Calculated properties

TiSi(101)/Si(001) interface with Sc substituted for Ti (impurity sheet density 0.84×10¹⁴ cm⁻²) was studied in DFT-r2SCAN (remark: an idealized interface; this method failed its lab check), where its E_seg (relative to bulk TiSi) equals -0.12 eV and its change in electron barrier height upon doping equals 0.00 eV.

P-4m2 CdZnTe2(100) [zincblende (110)] on Fd-3m La2Hf2O7(110) was studied in r2SCAN+rVV10 with HSE06 band edges, where its valence band offset ΔEv (positive if lower in La2Hf2O7) equals 2.34 eV and its conduction band offset ΔEc (positive if lower in La2Hf2O7) equals -2.04 eV.